Computed values

DFT (r2SCAN) run on Al5LiN4O2 (P2/m, monoclinic) finished: bulk modulus = 160 GPa
DFT (r2SCAN) run on BaCa2Cl6 (P-31m, trigonal) finished: bulk modulus = 26 GPa
DFT (r2SCAN) run on Ni5Pd4 (C2/m, monoclinic) finished: bulk modulus = 179 GPa
DFT (r2SCAN) run on ErS3TlZn (Cmcm, orthorhombic) finished: bulk modulus = 35 GPa
DFT-PBEsol run on Ni6Sc3Si2 (Im-3m, cubic) finished: bulk modulus = 148 GPa
r2SCAN+U run on CrFeLi2O4 (Imma, orthorhombic) finished: bulk modulus = 141 GPa
r2SCAN+U run on MnNiO6Sn2 (R-3, rhombohedral) finished: bulk modulus = 171 GPa
r2SCAN+rVV10 run on InSbSe3 (Pnma, orthorhombic) finished: bulk modulus = 30 GPa
DFT (r2SCAN) run on CaNiGa2 (Cmcm) finished: bulk modulus = 67 GPa
DFT (r2SCAN) run on Cu6In6Sr (Immm, orthorhombic) finished: bulk modulus = 85 GPa
r2SCAN+rVV10 run on Cl8In2Mn3 (C2/m, monoclinic) finished: bulk modulus = 22 GPa
r2SCAN+rVV10 run on Cd2Se2TeZn (P3m1, trigonal) finished: bulk modulus = 53 GPa
DFT (r2SCAN) run on B3CrV (Cmcm, orthorhombic) finished: bulk modulus = 259 GPa
DFT (r2SCAN) run on B2 MnNi (Pm-3m) finished: bulk modulus = 152 GPa
DFT (r2SCAN) run on As2KMnZn (I-4m2, tetragonal) finished: bulk modulus = 32 GPa
DFT (r2SCAN) run on OsPRu (Pnma, orthorhombic) finished: bulk modulus = 259 GPa
r2SCAN+U run on CuNaO2 (Cmcm, orthorhombic) finished: bulk modulus = 56 GPa
DFT (r2SCAN) run on C7Sc6Zr2 (Fm-3m, cubic) finished: bulk modulus = 155 GPa
DFT-PBEsol run on TeZr2 (P4/nmm, tetragonal) finished: bulk modulus = 79 GPa
r2SCAN+rVV10 run on Be4O7SnSr (P63mc, hexagonal) finished: bulk modulus = 200 GPa
DFT (r2SCAN) run on Sc2RuGe2 (C2/m) finished: bulk modulus = 118 GPa
DFT (r2SCAN) run on RbIrGa4Ge2 (P4/mmm) finished: bulk modulus = 73 GPa
DFT (r2SCAN) run on C8ScZr7 (Fm-3m, cubic) finished: bulk modulus = 221 GPa
DFT (r2SCAN) run on tetragonal BFe2 (I4/mcm, tetragonal) finished: bulk modulus = 240 GPa [experimental value: bulk modulus = 164 GPa]